1. Bi3Gd3Ca2TeO13 [C2/m]: HSE theoretical minimum direct band gap 2.29 eV
2. TaInF8 [P4/m]: r2SCAN+rVV10 theoretical minimum direct band gap 4.73 eV
3. Mg2ZnO3 [P4/mmm]: HSE theoretical minimum direct band gap 4.53 eV, crystallographic density D_x 4.75 g/cm3, energy above the convex hull of competing phases 42 meV per atom
4. AlCsO2 [C2/c]: HSE theoretical minimum direct band gap 5.44 eV